First-principles data

rVV10 predicts that C4Cl3CoO4Ge in R3 (pressure: 1.5 GPa) has a min. optical phonon freq. at Γ (imag. as negative) of 72.70 cm⁻¹.
Stillinger-Weber (force field) predicts that Cd3HgZn4S8 in R3m has a min. optical phonon freq. at Γ (imag. as negative) of 28.57 cm⁻¹.